We ran r2SCAN+D4 on ScSeCl in Pmmn and found that its ΔHf is -2.2 eV per atom.

When Sr2Cu2Ga in Immm is calculated with DFT-r2SCAN, the ΔHf is -0.2 eV per atom.

We ran DFT-r2SCAN on Li2HgCd in Fm-3m and found that its ΔHf is -0.3 eV per atom.

We ran DFT-r2SCAN on Pd5InSe in P4/mmm and found that its ΔHf is -0.4 eV per atom.

We ran DFT-r2SCAN on Ba3CaIr2O9 in P-3m1 and found that its ΔHf is -2.2 eV per atom.

We ran r2SCAN+rVV10 on NaBa2NH2 in R-3m and found that its ΔHf is -0.6 eV per atom.

When TiGeTe4 in Cmc2_1 is calculated with r2SCAN+rVV10, the ΔHf is -0.4 eV per atom.

When Y2InH2 in I4/mmm is calculated with DFT-r2SCAN, the ΔHf is -0.8 eV per atom.